According to DFT (r2SCAN), ScNiGe$_3$ (space group Cmmm) has a mean Bader basin volume (Sc) of 12.1 Å³, a mean Bader basin volume (Ni) of 14.2 Å³ and a mean Bader basin volume (Ge) of 19.3 Å³.

According to r2SCAN+rVV10, Bi$_3$SeBr$_7$ (space group P3m1) has a mean Bader basin volume (Bi) of 22.6 Å³, a mean Bader basin volume (Se) of 35.2 Å³ and a mean Bader basin volume (Br) of 38.3 Å³.

According to DFT (r2SCAN), Sc$_8$Ge$_3$PSe$_4$ (space group R$\bar{3}$m) has a mean Bader basin volume (Sc) of 11.3 Å³, a mean Bader basin volume (Ge) of 30.1 Å³, a mean Bader basin volume (P) of 28.7 Å³ and a mean Bader basin volume (Se) of 29.9 Å³.

At the DFT (r2SCAN) level, Ag$_5$ZnIn (space group P4/mmm) shows a mean Bader basin volume (Ag) of 19.4 Å³, a mean Bader basin volume (Zn) of 13.4 Å³ and a mean Bader basin volume (In) of 18.7 Å³.

According to r2SCAN+rVV10, In$_5$GaBr$_6$ (space group C2/m) has a mean Bader basin volume (In) of 29.3 Å³, a mean Bader basin volume (Ga) of 23.4 Å³ and a mean Bader basin volume (Br) of 35.8 Å³.

At the DFT (r2SCAN) level, Fe3Sn2S2 (space group R-3m) shows a mean Bader basin volume (Fe) of 12.0 Å³, a mean Bader basin volume (Sn) of 21.2 Å³ and a mean Bader basin volume (S) of 20.3 Å³.

At the DFT (r2SCAN) level, SmAsS (space group Pnma) shows a mean Bader basin volume (Sm) of 17.2 Å³, a mean Bader basin volume (As) of 23.2 Å³ and a mean Bader basin volume (S) of 25.3 Å³.

At the r2SCAN+rVV10 level, La$_2$Sn$_3$Bi$_3$ (space group Pmmm) shows a mean Bader basin volume (La) of 23.4 Å³, a mean Bader basin volume (Sn) of 29.5 Å³ and a mean Bader basin volume (Bi) of 32.7 Å³.